Calculated properties

| Compound | System | Functional | Remark | Result |
|---|---|---|---|---|
| Si on S's site in free-standing monolayer 1T-HfS2 | - | r2SCAN+rVV10 + SOC | depends on the cell's size; one charge is never the lowest in HSE06 (negative U); such values missed their lab check | (0/+1) defect level above the top of the valence band 1.13 eV; (0/+1) defect level below the bottom of the conduction band 0.43 eV; ε(+1/0) vs. vacuum -5.51 eV |
| an isolated pair of neutral Ar and I atoms | lowest electronic state found, spin-unrestricted | scalar-relativistic r2SCAN | - | net number of unpaired electrons at 0.3 Å 3; net number of unpaired electrons at 0.35 Å 3; net number of unpaired electrons at 0.4 Å 1; net number of unpaired electrons at 0.45 Å 1; net number of unpaired electrons at 0.5 Å 3; net number of unpaired electrons at 0.6 Å 3 |
| short-circuited Ti(0001)/HfO2(001)/Ti(0001) capacitor with a polar Pca2_1 film | 8-cation-plane film, Ti (hcp) strained to match, abrupt contacts, single-domain state, P vs. cubic fluorite | r2SCAN+rVV10 | not checked against measurements | out-of-plane polarization at the film center normalized to the bulk value 95 % |
| FeOBr + Br⁺ + 2e⁻ channel in the electron ionization of gas-phase FeOBr2 | - | B2GP-PLYP-D3(BJ)//ωB97X-D3(BJ) | not checked against measurements; the double hybrid and the other functionals disagree; spin-contaminated | thermochemical reaction threshold ΔE(0 K) 12.44 eV |
| CH2CHCHC adsorbed on Si-terminated tetragonal WSi2(112) | - | rev-vdW-DF2 | the surface itself rearranges | closest C(ads)–Si(surf) contact 1.88 Å; closest C(ads)–W(surf) contact 2.24 Å; length of the longest C-C bond within the adsorbed species 1.51 Å; longest intra-adsorbate C-H bond length 1.11 Å |
| single N-for-O substitution in amorphous-phase InGaZnO4 | on O site, pre-defect bond distances 1.91 Å to Zn and 2.09/2.18/2.27 Å to In | HISS | a learned potential made the glass; not checked against measurements, and a related check on crystals missed; one site in one model | (-1/+1) defect level below the bottom of the conduction band 1.95 eV; (-1/+1) defect level above the top of the valence band 1.60 eV |
| cleavage of the Si–Ge bond by HF in water for the SiH2(GeH3)-GeH3 cluster model of SiGe | 3 additional explicit water molecules, 1 M etchant, associative mechanism | ωB97M-V/C-PCM//B3LYP-D4 | this method missed its lab check | G(reactant complex) − G(separated reactants) at 25 °C 44.4 kJ mol⁻¹; relative Gibbs energy of intermediate 1 (adduct, 25 °C, separated reactants = 0) 94.1 kJ mol⁻¹; ΔG‡(TS2) with respect to the separated reactants for Si–Ge bond scission at 25 °C 108.5 kJ mol⁻¹; Gibbs free energy of the second intermediate (bond cleaved, new group on the central atom) relative to the separated reactants at 25 °C 101.7 kJ mol⁻¹; G_rel of the product complex (25 °C, reference: infinitely separated reactants) -30.9 kJ mol⁻¹ |
| Ag_Si in NbSi2(10-12) (Si termination, depth 1.9 Å) | - | rev-vdW-DF2 | this method missed its lab check on pure metals | substitution energy of Ag for Si relative to bulk Ag and bulk Si 2.42 eV; impurity segregation energy, E(this site) − E(same site type 4.1 Å deep) 0.04 eV |
| the reactant complex of the gas-phase reaction HfCl4 + Si(OH)2(OSiH3)2 → Hf(OSi(OH)(OSiH3)2)Cl3 + HCl | singlet; second reactant: a molecular model of a geminal silanol; surface modeled: silica | ωB97X-D3(BJ) | - | r(H–Cl) for the bond made in the reaction 2.74 Å; Mayer bond order for the hydrogen–chlorine bond established in the course of the reaction 0.00 |
| wurtzite AlN doped with 16.7% La on the cation sites | (0001) layer, -1% biaxial strain, one quasi-random Al40La8N48 structure, lowest polarization-inversion path found with no constraint on the path, 48 formula units | LDA | not checked against measurements | barrier height for polarization switching 50.1 meV per formula unit |
| SiH4/Cu(111) | - | optB88-vdW//rev-vdW-DF2 | the same calculation in rev-vdW-DF2 missed its lab check | adsorption energy E_ads (negative = bound) -0.17 eV |
| clean AlAs(110) | band of the rock of CH3 bonded to C (the 2nd highest in wavenumber of 3 such; 2 modes per cell) at the reacting site after the step AsH2C(CH3)3(g) → AsHC(CH3)3* + H* (at two bonded surface atoms (bare Al and bare As)), in-plane cell area of 1.4 nm² | r2SCAN+rVV10 | the product may have lower forms | minimum harmonic wavenumber among the band's modes 1033 1/cm; ν̃_harm of the band's highest-wavenumber component 1040 1/cm |
| CH6N⁺ dissolved in water | singlet; ligand, in any protonation state: methylamine | ωB97M-V/SMD//B3LYP-D4 with no outer waters | - | orbital energy of the HOMO -13.762 eV; lowest unoccupied molecular orbital (LUMO) energy (state may be diffuse) 1.123 eV; implicit solvation energy -311.2 kJ mol⁻¹; electric dipole moment μ (centre-of-mass origin) 2.83 D |
| SiO2 on the (001) surface of Si0.75Ge0.25 constrained in plane to the silicon lattice | Ge atom (bonded to 3 Si at 2.37 to 2.42 Å and 1 Ge at 2.38 Å; 3.9 Å from the defect's centre; 4.9 Å into the Si0.75Ge0.25 from the interface) at a Si vacancy (charge -2; 4.8 Å into the Si0.75Ge0.25 from the interface) in a stack | HSE06 | one small model of the interface; the alloy is an ordered stand-in | ground-state intrinsic atomic orbital (IAO) charge on the germanium atom -0.09 e |
| wurtzite AlN with 8.33% Li and 16.7% Hf on the cation sublattice | fully relaxed Al36Hf8Li4N48 supercell, one special quasi-random structure | r2SCAN | - | longitudinal bulk acoustic wave velocity along the c axis, open circuit 7.72 km/s |
| thermal ALD of CuAl2 on Al-terminated θ-CuAl2(001) from [CuCl]3, then Al(CH3CH(CH2)CH3)3 | doses: 10 Pa for 2 s then 100 Pa for 10 s, with 5 s purges | a mean-field microkinetic model on r2SCAN+rVV10//rev-vdW-DF2 (worse than guessing on published processes) | this model missed its lab check; growth from the precursor alone may be false; saturation is unsure, as dense layers rebuild the surface; unlimited, CVD-like growth from an endless supply of gas, off the film's composition; the amount may depend on the film's assumed reach; the co-reactant alone keeps depositing its own metal | net Al gain per ALD cycle at a substrate temperature of 200 °C 140000 atoms/nm²; net Cu gain per ALD cycle at a substrate temperature of 200 °C 75 atoms/nm² |